DFT results

With r2SCAN+rVV10, we obtain for Zn2IrBr8 [C2/m] an electron band mass of 6.30 m_0.
Calculations on monoclinic C₅H₄O₄N₂ [#4] with r2SCAN+rVV10 yield an electron band mass of 5.50 m_0.
Calculations on Mg3V2Si4O14 [C2/c] with r2SCAN+U yield an electron band mass of 34.00 m_0.
Calculations on monoclinic NaAg₂ICl₈ [#10] with r2SCAN+rVV10 yield an electron band mass of 8.00 m_0.
Calculations on GaHTe [Cm] with r2SCAN+rVV10 yield an electron band mass of 0.42 m_0.
With r2SCAN+rVV10, we obtain for monoclinic lithium indium chloride (LiIn₅Cl₆) [#12] an electron band mass of 0.41 m_0.
With DFT (r2SCAN), we obtain for monoclinic Cu(HSeO₃)₂ [#14] an electron band mass of 16.00 m_0.
With DFT (r2SCAN), we obtain for BaPH [R3m] an electron band mass of 0.46 m_0.
With DFT (r2SCAN), we obtain for orthorhombic PdAs₂O₆ [#53] an electron band mass of 2.30 m_0.
With DFT (r2SCAN), we obtain for Li2LaYSe4 [P2/m] an electron band mass of 0.54 m_0.
With DFT (r2SCAN), we obtain for Ca2NF [Fd-3m] an electron band mass of 0.51 m_0.
With DFT (r2SCAN), we obtain for Na3Ce2InS6 [C2/m] an electron band mass of 0.76 m_0.